formula	system	theory	remark	molecular adsorption energy (negative if bound) [eV]
amorphous Al₂O₃ with 7.2 OH/nm²	MoCl5 adsorbed on a full inhibitor layer of butyltrihydroxysilane (bound by Si(nBu)(OH)3 + OH* → SiC4H11O3* + H2O; 3.6 per nm²), less one molecule per cell,, 1.11 nm² periodic slab model	r²SCAN+rVV10	not checked against measurements; includes a rearrangement of the surface; one patch of a glass that a learned potential made; the reference layer relaxed to a lower form; the slab has a lower form	-1.23